Simulation summary

ReBa2NaO6 (#12) by DFT (PBE) => formation energy -2.32 eV per atom
Co2CaSb2 (#139) by DFT (r2SCAN) => formation energy -0.30 eV per atom
ZrCaF6 (#11) by DFT (r2SCAN) => formation energy -4.15 eV per atom
KBr2Cl (P213) by DFT (r2SCAN) => formation energy -1.12 eV per atom
Co2Sc5Ge (#140) by DFT (r2SCAN) => formation energy -0.38 eV per atom
ZrPdH3 (Cmcm) by DFT (r2SCAN) => formation energy -0.46 eV per atom
RhUC2 (#129) by DFT (r2SCAN) => formation energy -0.15 eV per atom
Co3CaO4 (#62) by r2SCAN+U => formation energy -1.69 eV per atom
Cs3Sb (#221) by r2SCAN+rVV10 => formation energy -0.27 eV per atom
TaKRb2Se4 (#15) by DFT (r2SCAN) => formation energy -1.31 eV per atom
CsSO3F (#9) by hybrid DFT (HSE06) => formation energy -1.92 eV per atom
ScNaK2Sb2 (#72) by DFT (r2SCAN) => formation energy -0.83 eV per atom
InPb2Br3Cl2 (#108) by r2SCAN+rVV10 => formation energy -1.11 eV per atom
Ba2Ge5S12 (#1) by r2SCAN+rVV10 => formation energy -0.85 eV per atom
Al2Be3EuO7 (#8) by DFT (r2SCAN) => formation energy -3.07 eV per atom
Mn2CsF6 (#47) by r2SCAN+U => formation energy -2.87 eV per atom
CoMgGe (#129) by DFT (r2SCAN) => formation energy -0.21 eV per atom
CuSrBSe3 (#63) by hybrid DFT (HSE06) => formation energy -0.81 eV per atom
AuRuSc2 (#225) by DFT (r2SCAN) => formation energy -0.71 eV per atom
SrSiTeO6 (P-31c) by DFT (r2SCAN) => formation energy -2.31 eV per atom
AlPtMn2 (#139) by DFT (r2SCAN) => formation energy -0.52 eV per atom
ErPt3Si (P4mm) by DFT (PBE) => formation energy -1.06 eV per atom
Li3(CN2)(N3) (P-1) by DFT (r2SCAN) => formation energy -0.46 eV per atom
ZnBaSbH (#156) by DFT (PBE) => formation energy -0.67 eV per atom